Computed values

formula & symmetry & functional & remark & electron band mass [m_e] \\
\hline
Ga2CS & R3m & GLLB-SC & - & 0.15 \\
YAl3P2N2 & Cm & DFT-PBE & - & 0.35 \\
Ge2Bi2S2Te3 & Cm & GLLB-SC & - & 0.21 \\
Ga2Ge2O7 & C2/c & DFT (LDA) & - & 0.28 \\
Pb$_3$CdTe$_4$ & R$\bar{3}$m & DFT-PBEsol & doubtful: the gap is so narrow that the bands may be inverted & 0.13 \\
ZrSnS$_4$ & P2/m & DFT-r2SCAN & doubtful: the gap is so narrow that the bands may be inverted & 0.42 \\
Zn$_4$SeS$_2$Te & Amm2 & optB88-vdW & - & 0.11 \\
K2Ag2TiTe4 & P42/mcm & SCAN & - & 1.00 \\
Na$_8$TiSiO$_8$ & P1 & DFT-PBEsol & - & 0.51 \\
Al2AsSb & R3m & DFT (LDA) & - & 0.09 \\
SnGe2N4 & P21/m & DFT-PBEsol & - & 0.19 \\
YInGa4Al2N8 & Cm & RPBE & - & 0.19 \\